| compound | symmetry | case | method | remark | result |
|---|---|---|---|---|---|
| ZrBa<sub>6</sub>S<sub>8</sub> | Fm-3m, no. 225 | holes | r²SCAN+SOC | - | thermopower at 600 K for a doping level of 1e+18 cm⁻³ 771 μV K⁻¹; thermopower at 600 K for a doping level of 1e+19 cm⁻³ 572 μV K⁻¹; thermopower at 600 K for a doping level of 1e+20 cm⁻³ 374 μV K⁻¹; thermopower at 600 K for a doping level of 1e+21 cm⁻³ 179 μV K⁻¹ |
| MnLa<sub>2</sub>BaSe<sub>5</sub> | I4/mcm, no. 140 | - | r²SCAN+rVV10 | - | Ba RMS displacement per axis at 298 K 0.122 Å; La RMS displacement per axis at 298 K 0.096 Å; Mn RMS displacement per axis at 298 K 0.104 Å; Se RMS displacement per axis at 298 K 0.112 Å |
| Ca2Ni2Zn3 | C2/m | - | DFT-r2SCAN | - | TCR at 300 K 0.35 % per K; ρ(77 K) 3.1 micro-ohm cm; 300 K resistivity of a 8 nm line along the most conductive of the three axes 24 micro-ohm cm; current-weighted carrier mean free path ℓ (300 K) 7.9 nm; Drude relaxation time at 300 K 13 fs; κ<sub>e</sub> (Wiedemann–Franz, 300 K) 41 W/(m K) |
| niobium(IV) oxide (NbO<sub>2</sub>) | C2, no. 5 | for T = 300 K | DFT-r2SCAN | metallic, and in good metals electrons carry most of the heat; the lattice part leaves out scattering by electrons, so may be too high | lattice contribution to the thermal conductivity along a within one grain of size 100 nm 4.0 W/(m K); grain-interior phonon thermal conductivity parallel to b at 100 nm grain size 4.5 W/(m K); intragrain lattice thermal conductivity along c for a grain size of 100 nm 3.4 W/(m K) |
| Ca(BH4)2 | P42/m | - | DFT-r2SCAN | - | ε<sub>s</sub> 8.8 |
| Y2CSe | R3m | at 300 K | DFT-r2SCAN | - | median heat-carrier MFP 26 nm; median heat-carrier speed 3.0 km s⁻¹; median phonon scattering time for heat-carrying modes 8.9 ps |
| GaZn<sub>2</sub>O<sub>2</sub>N | Cmc2<sub>1</sub>, no. 36 | - | DFT-r2SCAN | signs depend on the cell's orientation | lattice contribution to the linear electro-optic coefficient r<sub>13</sub> 0.58 pm/V; lattice contribution to the linear electro-optic coefficient r<sub>33</sub> 0.02 pm/V; lattice contribution to the linear electro-optic coefficient r<sub>23</sub> 0.55 pm/V; lattice contribution to the linear electro-optic coefficient r<sub>51</sub> 0.20 pm/V; lattice contribution to the linear electro-optic coefficient r<sub>42</sub> 0.24 pm/V |
| tetragonal yttrium dicarbide | I4/mmm, no. 139 | - | DFT-r2SCAN | - | Y RMS displacement per axis at 298 K 0.082 Å; C RMS displacement per axis at 298 K 0.086 Å |
| AuAgTeS<sub>3</sub> | P2<sub>1</sub>/m, no. 11 | - | DFT-r2SCAN | may be too low, without LO-TO splitting | maximum phonon frequency 341 cm^-1 |
| alpha-silver antimony disulfide | C2/c, no. 15 | - | DFT-r2SCAN | - | maximum phonon frequency 336 cm^-1; highest zone-center longitudinal optical phonon frequency 336 cm^-1; phonon band centre 159 cm^-1; equivalent Debye temperature for the first phonon frequency moment 305 K; largest phonon band gap 42 cm^-1; zero-point vibrational energy 29.5 meV/atom |
| Cu<sub>2</sub>Bi<sub>2</sub>O<sub>2</sub>TeSe | P4mm, no. 99 | - | r²SCAN+SOC | The undoped crystal's own electrons and holes change the coefficient by 10 μV/K or more up to 10²⁰ per cm³ at 300 K, up to 10²⁰ at 600 K and up to 10²¹ at 900 K, and the second set's often at heavier doping and lower temperature too. Those values, of which some even have their sign reversed, hang on the gap, and on giving electrons and holes the same relaxation time. r2SCAN usually makes a gap too narrow. HSE06 gives these bands a gap of 0.25 eV | undoped electrical conductivity over relaxation time along the a axis at 300 K 3.9 ×10¹⁸ per Ω m s; undoped electrical conductivity over relaxation time along the a axis at 600 K 11 ×10¹⁸ per Ω m s; undoped electrical conductivity over relaxation time along the a axis at 900 K 19 ×10¹⁸ per Ω m s; undoped conductivity σ along lattice vector c divided by scattering time τ at 300 K 0.23 ×10¹⁸ per Ω m s; undoped conductivity σ along lattice vector c divided by scattering time τ at 600 K 0.82 ×10¹⁸ per Ω m s; undoped conductivity σ along lattice vector c divided by scattering time τ at 900 K 2.9 ×10¹⁸ per Ω m s |
| Mn<sub>4</sub>CoO<sub>8</sub> | C2/m, no. 12 | for T = 300 K | r²SCAN+U | - | median v<sub>g</sub> (heat carriers, lowest-κ direction) 2.0 km s⁻¹; median lifetime of heat-carrying phonons along the direction of lowest thermal conductivity 12 ps |
| TlPO3 | P21/c | electrons | HSE06+SOC | - | maximum S²σ/τ at 300 K 6.7 ×10¹⁰ W/(m K² s); maximum S²σ/τ at 600 K 15 ×10¹⁰ W/(m K² s); maximum S²σ/τ at 900 K 22 ×10¹⁰ W/(m K² s) |
| HfLa<sub>2</sub>CaO<sub>6</sub> | P2<sub>1</sub>/c, no. 14 | - | DFT-r2SCAN | - | formation enthalpy -3.69 eV/atom |
| Zr9Mo4Co | P63/mmc | - | DFT-r2SCAN | - | pressure coefficient dω/dp of the highest optical phonon 3.2 cm-1/GPa; −∂ln ν/∂ln V for the topmost phonon mode 1.76; lowest mode gamma of vibrations at 50 cm-1 or higher -0.4; bulk modulus of elasticity 135 GPa |
| Ru<sub>3</sub>Zr<sub>2</sub>Sb<sub>2</sub> | R3m, no. 160 | - | DFT-r2SCAN | - | largest ω<sub>LO</sub> among the polar modes 271 cm^-1 |
| Ba<sub>7</sub>PdB<sub>6</sub>O<sub>18</sub> | R-3, no. 148 | for T = 300 K | DFT-r2SCAN | - | a-axis lattice thermal conductivity 1.3 W/(m K); lattice contribution to the b-axis thermal conductivity 1.3 W/(m K); lattice thermal conductivity along the c axis 1.5 W/(m K) |
| BaThP<sub>2</sub>O<sub>8</sub> | C2/c, no. 15 | for T = 300 K | DFT-r2SCAN | - | frequency at which the normalised accumulated lattice thermal conductivity for 100 nm crystallites reaches 50% 51 cm^-1; frequency at which the normalised accumulated lattice thermal conductivity for 100 nm crystallites reaches 90% 280 cm^-1 |
| Ta<sub>2</sub>HfC<sub>3</sub> | Immm, no. 71 | - | DFT-r2SCAN | - | N(E<sub>F</sub>) with SOC 0.26 per eV per atom; E<sub>coh</sub> (SOC) 8.16 eV/atom |
| monoclinic praseodymium scandium borate | - | for T = 600 K | DFT-r2SCAN | - | frequency at 50% cumulative lattice thermal conductivity 100 cm^-1; frequency at 90% cumulative lattice thermal conductivity 377 cm^-1 |
| RhZnMgO<sub>4</sub> | Imma, no. 74 | - | DFT-r2SCAN | has imaginary modes; without LO-TO splitting | highest phonon wavenumber at q = 0 (without LO–TO splitting) 657 cm^-1 |
| MoZnN<sub>2</sub> | P6<sub>3</sub>mc, no. 186 | - | DFT-r2SCAN | - | Zn RMS displacement per axis at 298 K 0.080 Å; Mo RMS displacement per axis at 298 K 0.043 Å; N RMS displacement per axis at 298 K 0.059 Å |
| anatase HfO2 | I41/amd | at 600 K | DFT-r2SCAN | - | frequency at which the normalised accumulated lattice thermal conductivity for 100 nm crystallites reaches 50% 89 cm^-1; frequency at which the normalised accumulated lattice thermal conductivity for 100 nm crystallites reaches 90% 376 cm^-1 |
| USb<sub>2</sub>O<sub>6</sub> | C2/m, no. 12 | - | r²SCAN+rVV10 | - | c<sub>v</sub> at 298 K 0.307 kJ/(kg K) |